First-principles data

Compound & System & Method & Remark & Bond length N-H [Å] & Bond length N-Ti (to the surface) [Å] & Height above the adsorbate-free surface's top heavy atom [Å] \\
\hline
clean (100) surface of TiN & N atom (bonded to H, and to Ti of the surface) of intact adsorbed NH, surface concentration Γ = 0.86 nm⁻² & r2SCAN+rVV10 & a bond of the surface opens & 1.01 & 1.71 & 2.2 \\